Simulation summary

Compound & Symmetry & System & Functional & Remark & Result \\
\hline
LaSb₂As₃ & P-6m2 & +0.75% biaxial strain in the (10-10) plane & DFT (r2SCAN) & - & strain energy Es 0.948 meV atom⁻¹; mean in-plane normal stress in the tension-positive convention 0.839 GPa \\
alpha-GeSe & Pnma & -4.5% uniaxial strain along [001] & DFT (LDA) & doubtful & strain energy Es 3.549 meV atom⁻¹ \\
Ba₂TiSnO₆ & P4/mmm & +2.4% uniaxial strain along [001] & PET-MAD-S 1.6 (machine-learned potential) & - & strain energy Es 5.473 meV atom⁻¹; σ_uniaxial (tensile > 0) 5.219 GPa \\
InGaAs2 & R-3m & +0.8% biaxial strain in the (0001) plane & PET-OMat-S (machine-learned potential) & - & strain energy Es 0.481 meV atom⁻¹; mean in-plane normal stress in the tension-positive convention 0.516 GPa \\
Ba3SrO2I4 & Cm & -1.2% uniaxial strain along [010] & MACE-MPA-0 (machine-learned potential) & - & strain energy Es 0.647 meV atom⁻¹; σ_uniaxial (tensile > 0) -0.474 GPa \\
GeSi13 & R3m & -3% uniaxial strain along [1-100], other dimensions held & Tersoff (force field) & - & strain energy Es 10.30 meV atom⁻¹; σ_uniaxial (tensile > 0) -5.516 GPa \\
SnGeSeTe & R3m & +3.38% shear strain between [0001] and [1-100] & DFT-PBE & - & strain energy Es 2.596 meV atom⁻¹; shear stress 0.889 GPa \\
Ga₃P₂As & P3m1 & +2.25% uniaxial strain along [0001] & PET-OMat-S (machine-learned potential) & - & strain energy Es 4.677 meV atom⁻¹; σ_uniaxial (tensile > 0) 3.024 GPa \\
MgGeO₃ & R32 & -1.6% biaxial strain in the (11-20) plane & DFT-PBE & - & strain energy Es 5.907 meV atom⁻¹; mean in-plane normal stress in the tension-positive convention -5.741 GPa \\
Hf₂ZrNbO₈ & Pmm2 & +1.6% biaxial strain in the (001) plane, other dimensions held & DFT-PBEsol & - & strain energy Es 10.17 meV atom⁻¹; mean in-plane normal stress in the tension-positive convention 9.527 GPa \\
ZB InAs & - & +1% uniaxial strain along [001] & PBE+D3 & - & strain energy Es 0.183 meV atom⁻¹; σ_uniaxial (tensile > 0) 0.404 GPa \\
Cd6SeSTe4 & P3 & +1.2% uniaxial strain along [1-100] & Stillinger-Weber (force field) & - & strain energy Es 0.871 meV atom⁻¹; σ_uniaxial (tensile > 0) 0.742 GPa \\
BaPbZr₂O₆ & I4mm & -0.5% uniaxial strain along [100] & MACE-MPA-0 (machine-learned potential) & - & strain energy Es 0.219 meV atom⁻¹; σ_uniaxial (tensile > 0) -0.916 GPa \\
EuTiO₃ & I4/mcm & +2.4% biaxial strain in the (001) plane & MACE-MPA-0 (machine-learned potential) & - & strain energy Es 12.15 meV atom⁻¹; mean in-plane normal stress in the tension-positive convention 6.430 GPa \\
AlInGa6P2As6 & Cm & +0.75% shear strain between [100] and [010] & SevenNet-l3i5+D3(BJ) (machine-learned potential) & - & strain energy Es 0.129 meV atom⁻¹; shear stress 0.246 GPa \\
Ni₃GeSi₂ & Pm & +1% uniaxial strain along [001] & DFT-PBEsol & doubtful: the k-mesh, or the interpolation on it, may be too coarse & strain energy Es 0.366 meV atom⁻¹; σ_uniaxial (tensile > 0) 0.642 GPa \\
PbTiO₃ & P4mm & +2.4% biaxial strain in the (100) plane & DFT (LDA) & - & strain energy Es 7.591 meV atom⁻¹; mean in-plane normal stress in the tension-positive convention 4.219 GPa \\
W₂Co₂CS & Pmn2₁ & +1% uniaxial strain along [010] & SevenNet-0 (machine-learned potential) & - & strain energy Es 0.565 meV atom⁻¹; σ_uniaxial (tensile > 0) 1.571 GPa \\
4H-ZnS & P6₃mc & +2.4% biaxial strain in the (0001) plane & DFT (LDA) & - & strain energy Es 10.77 meV atom⁻¹; mean in-plane normal stress in the tension-positive convention 3.671 GPa \\
Ta2W & Fmmm & +0.75% uniaxial strain along [100] & EAM (force field) & - & strain energy Es 0.553 meV atom⁻¹; σ_uniaxial (tensile > 0) 1.377 GPa \\
enargite (Cu₃AsS₄) & - & -0.8% biaxial strain in the (001) plane & DFT (r2SCAN) & - & strain energy Es 1.490 meV atom⁻¹; mean in-plane normal stress in the tension-positive convention -1.393 GPa \\
ScGaAl₂O₆ & R3 & +1.5% uniaxial strain along [0001], other dimensions held & DFT-PBEsol & - & strain energy Es 1.900 meV atom⁻¹; σ_uniaxial (tensile > 0) 4.757 GPa \\
MgGeN₂ & R3m & +1.6% biaxial strain in the (0001) plane & MACE-MPA-0+D3(BJ) (machine-learned potential) & - & strain energy Es 5.820 meV atom⁻¹; mean in-plane normal stress in the tension-positive convention 4.654 GPa \\
BaSrGa₄Te₈ & C2 & +0.75% uniaxial strain along [001] & PET-OMat-S (machine-learned potential) & - & strain energy Es 0.173 meV atom⁻¹; σ_uniaxial (tensile > 0) 0.206 GPa \\
SbTe₄ & P4/mcc & -2.25% biaxial strain in the (001) plane, other dimensions held & PET-OMat-S (machine-learned potential) & - & strain energy Es 10.31 meV atom⁻¹; mean in-plane normal stress in the tension-positive convention -2.183 GPa \\
InGaAsSb & R3m & -3% biaxial strain in the (0001) plane & PET-MAD-S 1.6 (machine-learned potential) & - & strain energy Es 16.36 meV atom⁻¹; mean in-plane normal stress in the tension-positive convention -3.130 GPa \\
Al₂PAs & R3m & +2.25% biaxial strain in the (11-20) plane & GFN1-xTB (tight binding) & - & strain energy Es 8.800 meV atom⁻¹; mean in-plane normal stress in the tension-positive convention 2.849 GPa \\
Cr₃Ru₃P₂ & Pm & +2% biaxial strain in the (010) plane & DFT-PBEsol & doubtful & strain energy Es 13.09 meV atom⁻¹ \\
c-BN & - & +2% biaxial strain in the (001) plane, other dimensions held & GFN1-xTB (tight binding) & - & strain energy Es 13.55 meV atom⁻¹; mean in-plane normal stress in the tension-positive convention 17.68 GPa \\
Sb2SeTe2 & - & sheet, +1% biaxial strain in its plane & DFT-PBE & - & strain energy Es 1.415 meV atom⁻¹; average in-plane stress σ2D (+ tensile, − compressive) 0.752 N/m \\
4H-Ge & P6₃/mmc & +1.5% biaxial strain in the (0001) plane & DFT (LDA) & - & strain energy Es 5.144 meV atom⁻¹; mean in-plane normal stress in the tension-positive convention 2.363 GPa \\
Ga₄Te₂SeS & - & freestanding sheet, +2.4% biaxial strain in its plane & DFT (LDA) & - & strain energy Es 9.097 meV atom⁻¹; average in-plane stress σ2D (+ tensile, − compressive) 1.951 N/m \\